Crystal & Symmetry & Theory & Smallest vertical gap relative to the band gap E_g, both from DD-r2SCANH [eV] \\
\hline
monoclinic BaSnS2 & P2_1/c & DD-r2SCANH with spin-orbit coupling & 0.17 \\
orthorhombic Sr3Sc2O5I2 & Cmmm & DD-r2SCANH with spin-orbit coupling & 0.00 \\
tetragonal Li2ZnTiO4 & I-4 & DD-r2SCANH with spin-orbit coupling & 0.55 \\
Na3AgS2 & Ibam & DD-r2SCANH with spin-orbit coupling & 0.30 \\
tetragonal Cu4TiS4 & I-42m & DD-r2SCANH with spin-orbit coupling & 0.31 \\
tetragonal Na5As2H & P4mm & DD-r2SCANH with spin-orbit coupling & 0.00 \\
trigonal BaPb2S3 & P-3m1 & DD-r2SCANH with spin-orbit coupling & 0.00 \\
RbNaPbO3 & C2/c & DD-r2SCANH with spin-orbit coupling & 0.00 \\
monoclinic Cr3Mn2ZnSi9 & C2 & DD-r2SCANH with spin-orbit coupling & 0.24 \\
orthorhombic TlH3S2 & Pmma & DD-r2SCANH with spin-orbit coupling & 0.09 \\
tetragonal Na2MgSiS4 & I-4 & DD-r2SCANH & 0.15 \\
Ag2CdO(CO3) & Pmn21 & DD-r2SCANH with spin-orbit coupling & 0.08 \\
LiLuS2 & R-3m & DD-r2SCANH with spin-orbit coupling & 1.25 \\
Pb5Bi2O4F8 & P-1 & DD-r2SCANH with spin-orbit coupling & 0.05 \\
monoclinic Sb2(AsO4)(PO4) & Pm & DD-r2SCANH with spin-orbit coupling & 0.39 \\
BeUO4 & I41/amd & DD-r2SCANH with spin-orbit coupling & 0.00 \\
tetragonal SrAc2O4 & I-42d & DD-r2SCANH with spin-orbit coupling & 0.00 \\
tetragonal CsAgCl2 & - & DD-r2SCANH with spin-orbit coupling & 0.37 \\
xenotime-type lutetium arsenate & - & DD-r2SCANH with spin-orbit coupling & 0.00 \\
rhombohedral strontium orthoborate & R-3c & DD-r2SCANH with spin-orbit coupling & 0.04 \\
BaTe3 & P-421m & DD-r2SCANH with spin-orbit coupling & 0.01 \\
monoclinic Ba4ZrB9N9F12 & C2 & DD-r2SCANH with spin-orbit coupling & 0.12 \\
monoclinic Cs4Br9Cl3 & Pm & DD-r2SCANH with spin-orbit coupling & 0.05 \\
monoclinic LuZnGaO4 & P2/m & DD-r2SCANH with spin-orbit coupling & 0.23 \\